orthorhombic C₁₂H₈O₄S₄ (space group C222₁, no. 20), biaxially strained by +1.2% in the (001) plane
functional: rVV10
average electron effective mass: 1.96 m_e

tetragonal ordered Cs₀.₅Na₀.₅Br (space group P4/nmm, no. 129)
functional: DFT (PBEsol)
calculated smallest direct gap: 4.069 eV

tetragonal MnCu₁₄Ge (space group P4/mmm, no. 123)
functional: DFT (PBEsol)
enthalpy of formation: 0.03 eV per atom

Mo2Ni (space group I4/mcm)
functional: DFT-LDA
average DOS within approximately ±0.2 eV of the Fermi level: 1.061 states/eV per atom

tetragonal RuAl₅ (space group P4/mmm, no. 123)
functional: DFT (PBEsol)
atomic volume: 15.4 Å³/atom

monoclinic TlGaCl₆ (space group C2, no. 5)
functional: PET-MAD-S 1.6+D3(BJ) (machine-learned potential)
G_H: 9.88 GPa
Hill Young's modulus E_H: 25.08 GPa
ν_VRH: 0.269

MnNi5 (space group Cmmm)
functional: PET-OMat-S (machine-learned potential)
atomic volume: 11.1 Å³/atom

tetragonal PdIn₂F₅ (space group P4/mmm, no. 123)
functional: DFT-LDA
average DOS within approximately ±0.2 eV of the Fermi level: 0.067 states/eV per atom